brookite (titania), -1.2% (001) biaxial strain by MACE-MPA-0 (machine-learned potential) -> elastic strain energy 2.882 meV/atom, mean in-plane stress σ∥ (positive = tensile) -3.517 GPa
Li₂CoMn₃O₈ [R3m], +1% biaxial (0001) strain at constant perpendicular cell length by SevenNet-0 (machine-learned potential) -> elastic strain energy 1.630 meV/atom, mean in-plane stress σ∥ (positive = tensile) 2.497 GPa